Computed values

Calculations on the reaction O-H* + (O)2SiHCl* → (O)3SiH* + HCl (later ligand exchange; following O-H* + SiHCl3 → O-SiHCl2* + HCl and then O-H* + O-SiHCl2* → (O)2SiHCl* + HCl; the grafted Si is bonded to two O of the surface) on amorphous SiO2 surface bearing 4.1 OH groups per nm² (1.45 nm² surface cell) with HSE06-D3(BJ)//r2SCAN+rVV10 (remark: not checked against measurements; one patch of a glass that a learned potential made) yield a reaction energy to the separated products at the best site found of 1.25 eV.

With RPBE//rev-vdW-DF2, we obtain for the reaction Rh(MeCp)(chd)* → Rh(cyclo[CH2CHCHCHCHCH])(MeCp)* + H* on Rh(211) (chd: 1,3-cyclohexadiene) (remark: this method puts whole depositions too far uphill; a bond is so stretched that an adsorbate may be little more than its pieces) a ΔE of reaction with adsorbates at infinite separation of -2.09 eV.

With optB88-vdW//r2SCAN+rVV10, we obtain for the reaction triazole → C2H2N3* + H* (by N-H scission, with the H going to the surface's N; triazole = 1,2,4-triazole) on bare TiN(100) (1.16 nm² cell) (remark: not checked against measurements) an adsorbed-product state energy with respect to the isolated reactants (with annealing of the surface) of -1.25 eV.

With r2SCAN+rVV10//rev-vdW-DF2, we obtain for the reaction HI* + O* → OH* + I* on Mo(111) (remark: not checked against measurements) a ΔE of reaction with adsorbates at infinite separation of -2.03 eV.

With RPBE//rev-vdW-DF2, we obtain for the reaction Si(CH3)3(N(C(CH3)(NCH(CH3)2))(CH(CH3)2))* → Si(CH3)2(N(C(CH3)(NCH(CH3)2))(CH(CH3)2))* + CH3* on Cu(111) (remark: not checked against measurements) a ΔE of reaction with adsorbates at infinite separation of 1.31 eV.

Calculations on the surface reaction cyclo[CH2CH2CH2CH2CH](ads) → cyclo[CH2CH2CH2CHCH](ads) + H(ads) on Ni(111) with rev-vdW-DF2 (remark: not checked against measurements) yield a ΔE of reaction with adsorbates at infinite separation of -0.49 eV.

Calculations on the reaction Si3H8* + Cl* → SiH3SiH2SiH2* + HCl* on Si-terminated IrSi(011) (axes b < a < c) with RPBE//rev-vdW-DF2 (remark: not checked against measurements; an adsorbate has partly split) yield a ΔE of reaction with adsorbates at infinite separation of -0.50 eV.

Calculations on the reaction Ru(cymene)(chd)* → Ru(cyclo[C(C(CH3)2)CHCHC(CH3)CHCH])(chd)* + H* on Ru(10-11) (chd: 1,3-cyclohexadiene, cymene: p-cymene) with optB88-vdW//rev-vdW-DF2 (remark: this method puts whole depositions too far uphill) yield a ΔE of reaction with adsorbates at infinite separation of -2.80 eV.

Calculations on the reaction CO* → C* + O* on Si-terminated PtSi(011) (axes b < a < c) with r2SCAN+rVV10//rev-vdW-DF2 (remark: not checked against measurements; the surface itself rearranges) yield a ΔE of reaction with adsorbates at infinite separation of 0.71 eV.

Calculations on the reaction GeH3* → GeH2* + H* (decomposition of an adsorbed fragment; the group's H moves to a surface Ge atom that is three or more bonds from its site, and its Ge atom bonds to a surface Ge atom that is two bonds from its site) at the two atoms of one dimer (Ge-GeH3 and Ge-H) on otherwise clean Si(001)-(2×1) with a Ge top layer (2.36 nm² surface cell) with rev-vdW-DF2//r2SCAN+rVV10 (remark: not checked against measurements; a state with two lone dangling bonds may have a lower, spin-polarized form) yield a ΔE_rxn of 0.26 eV.

With rev-vdW-DF2//r2SCAN+rVV10, we obtain for the reaction O-H* + Ru(EtCp)2 → O-Ru(EtCp)* + EtCpH (Ru(EtCp)2 = bis(ethylcyclopentadienyl)ruthenium) at a full inhibitor layer of aniline (bound by aniline + OH* → C6H6N* + H2O; 2.3 per nm²) on hydroxylated monoclinic ZrO2(-111), with 4.5 bridging OH per nm² (1.33 nm² cell) (remark: not checked against measurements) a reaction energy from the separated reactants to the separated products of 1.42 eV.

Calculations on the reaction SiH3* → SiH2* + H* (decomposition of an adsorbed fragment; the group's H moves to a surface Si atom that is three or more bonds from its site, and its Si atom bonds to a surface Si atom that is bonded to its site) at the two atoms of one dimer (Si-SiH3 and Si-H) on otherwise clean Si(001)-2×1 with one C atom occupying the closest equivalent top site that is not bonded to the site (2.36 nm² surface cell) with RPBE//r2SCAN+rVV10 (remark: not checked against measurements; a bare dimer is flat rather than buckled in some state; its electronic state is in doubt; other bonds change too; the product isn't quite the equation's) yield a ΔE_rxn of 1.08 eV.

Calculations on the decomposition of the MoH adsorbate to Mo and H adatoms on silicon-terminated tetragonal MoSi2(112) with rev-vdW-DF2 (remark: this method puts whole depositions too far uphill) yield a ΔE of reaction with adsorbates at infinite separation of -0.10 eV.

With RPBE//r2SCAN+rVV10, we obtain for the etch step (*Si)SiI3 + I(g) → *Si• + SiI4(g) (I• breaking the last Si-Si back bond; once the site has reacted with 2 HI) on Si(100)-(2×1), with one H on each dimer atom (1.18 nm² cell) (remark: not checked against measurements; its electronic state is in doubt; other bonds change too; without the halogen atom's spin-orbit coupling) a reaction energy from the separated reactants to the adsorbed products, before desorption of -1.90 eV.

With RPBE//rev-vdW-DF2, we obtain for cyclo[CH(SiI2)CHCHCHCH]_ads → cyclo[CH(SiI)CHCHCHCH]_ads + I_ads at the Co/Si-terminated CoSi(100) surface (remark: not checked against measurements; a bond is so stretched that an adsorbate may be little more than its pieces) a ΔE of reaction with adsorbates at infinite separation of -0.17 eV.

With HSE06-D3(BJ)//r2SCAN+rVV10, we obtain for the reaction O-H* + Hf(NMe2)4 → O-Hf(NMe2)3* + HNMe2 (Hf(NMe2)4 = tetrakis(dimethylamido)hafnium) at a full inhibitor layer of trimethoxy(propyl)silane (bound by Si(nPr)(OMe)3 + H* → SiC5H13O2* + CH4O; 2.5 per nm²) on amorphous HfO2 with 6.7 OH per nm² (1.19 nm² cell) (remark: not checked against measurements; one patch of a glass that a learned potential made) a ΔE_rxn (separated reactants → adsorbed products) of 0.83 eV and a reaction energy from the separated reactants to the separated products of 0.56 eV.